Calculated properties

r²SCAN+rVV10 with HSE06 band edges predicts that CsICl2(11-20) on a P(010) substrate has a valence offset (film less substrate) of -1.87 eV and a conduction offset (film less substrate) of 0.948 eV.

r²SCAN+rVV10 gives I4/m Ti4O5(101) on P2/c LuTaO4(010) a shortest distance across of 1.96 Å and an interface dipole of -0.916 eV.

HSE06 + spin-orbit coupling gives the GaAsSb (Sb fraction 0.9375)/InAsSb (Sb fraction 0.0625) heterojunction on GaSb(110) an electron barrier from the first layer into the second of -0.781 eV, a hole barrier from the first layer into the second of 0.509 eV, a calculated first layer's gap of 0.481 eV and a calculated second layer's gap of 0.209 eV.

r²SCAN+rVV10 gives ScPt3(100) grown on AlSb(100) (remark: this method failed a lab check: work of separation) a work of separation of 3.35 J/m².

r²SCAN+rVV10 gives Ta(110) on Ti-ended Ti2AlC(0001) (211 MAX structure) a work of separation of 4.86 J/m², a work of adhesion (at most twice the metal's surface energy) of 4.86 J/m², a contact angle of 45.7 degrees and a spacing of 2.50 Å.

HSE06 + spin-orbit coupling predicts that the In0.125Al0.4375Ga0.4375As0.8125P0.1875/Ge heterojunction on Ge(110) has a hole barrier from the first layer into the second of -0.892 eV, a calculated first layer's gap of 1.90 eV and a calculated second layer's gap of 0.716 eV.

r²SCAN with HSE06 band edges predicts that BiTi on amorphous HfO2 (remark: a learned potential made the glass; doubtful) has a hole barrier of 4.16 eV.

HSE06 + spin-orbit coupling gives the GaAsP (P fraction 0.375)/AlGaAs (Al fraction 0.1875) heterojunction on GaAs(001) an electron barrier from the first layer into the second of -0.0776 eV, a hole barrier from the first layer into the second of 0.00607 eV, a calculated first layer's gap of 1.61 eV and a calculated second layer's gap of 1.53 eV.

DFT (r2SCAN) predicts that AuNpN (P4/nmm) has a magnetic moment of 1.0 μB per atom.

r²SCAN+rVV10 with HSE06 band edges predicts that Lu2SiO5(20-1) on a Mg2Si(110) substrate, lattice match 2 has a valence offset (film less substrate) of -4.22 eV and a conduction offset (film less substrate) of 1.76 eV.

r²SCAN+rVV10 predicts that Cmc21 ZrGeTe4(010) on Immm Na2PtO2(001) has a work of separation of 0.281 J/m², a shortest distance across of 3.01 Å and an interface dipole of 1.35 eV.

r²SCAN+rVV10 with HSE06 band edges gives AgGaS2(101) on an AlSb(110) substrate a valence offset (film less substrate) of -1.05 eV and a conduction offset (film less substrate) of -0.330 eV.